Simulation summary

Formula, Space group, Case, Functional, Remark, Result
YRhC2, "Amm2, no. 38", +1% uniaxial strain along [010], r2SCAN meta-GGA, without LO-TO splitting, highest Γ-point phonon frequency 1420 cm-1
lithium orthoniobate, "I4/mmm, no. 139", -0.75% biaxial strain in the (110) plane, r2SCAN+D3(BJ)-ATM, -, strain energy 0.806 meV per atom; avg. in-plane stress (+ = tension) -1.969 GPa
V2GeN, "P63/mmc, no. 194", on the lattice of Ti2GeN, HSE06 hybrid DFT, -, lowest optical-branch frequency at the BZ center (negative for an imaginary mode) 43.32 cm-1
Sr2La2O2Te3, "C2/m, no. 12", -, HSE06 hybrid DFT, -, theoretical lowest direct bandgap 2.127 eV; G_VRH 16.42 GPa; Young's modulus E in the Hill approximation 42.91 GPa; ν_VRH 0.306; longitudinal wave speed cL in a polycrystal 3.308 km/s; transverse sound velocity vt of the polycrystalline aggregate 1.747 km/s